compound, symmetry, system, method, result
Zn2STe, R3m, +3% biaxial strain in the (10-10) plane, HSE06, calculated smallest valence-to-conduction band gap at the same k-point 0.942 eV
Sc4SbTe4, C2/m, -3% axial strain in the [001] direction, PBEsol, calculated bandgap 0.00 eV
Cd3Hg2S4Te, Imm2, -3% isotropic strain within the (100) plane, HSE06, calculated smallest valence-to-conduction band gap at the same k-point 0.732 eV
W4SeTe7, Cm, -, HSE06, calculated bandgap 1.21 eV
GaAl3InBAs6, Cm, -, GAM, mixing energy relative to GaAl4BAs6 and GaIn4BAs6 in the Cm structure 21.79 meV atom⁻¹
calcium gallate (CaGa2O4), Fd-3m, -, vdW-DF-C09, average electron effective mass 0.30 m_e
InAlSb2, P3m1, -, r2SCAN+rVV10, volume 31.9 A^3/atom
Ba3Sr3S2Se4, C2, -, PBEsol, low-frequency dielectric constant 13.1